DFT results

## FePt5 (P4/mmm), (110) surface, 3.9 Å film
HSE results
magnetization M: 0.87 μB/atom

## Nb4B2SnAs (P-6m2), (11-20)-oriented surface, film 8.3 angstroms in thickness
r2SCAN+SOC results
DOS within ~0.2 eV of E_F: 0.526 states/eV per atom

## In5P4Sb (I-4m2)
DFT-LDA results
bulk modulus B_0: 64 GPa

## In6N3PAs2 (P31m)
r2SCAN+D4 results
average volume per atom: 20.9 Å³/atom